First-principles data

DFT-LDA run on Ca3Sr (Pm-3m), (111) surface, 6.4 Å film finished: γ_surf = 0.62 J/m2
r2SCAN meta-GGA run on T′-phase La2CuO4(100), 9.9 Å film finished: electron work function = 4.22 eV
DFT (PBEsol) run on Sc3InN4(110) (#123), 11.3 Å film finished: CBM depth below vacuum = 3.14 eV
DFT-LDA run on CoAgAl2(110) (#123), 4.0 Å film finished: D(E) averaged from about 0.2 eV below to about 0.2 eV above E_F = 0.724 states/eV per atom, degree of spin polarisation around E_F = -6.55 %, maximum atom-resolved spin moment = 0.161 μB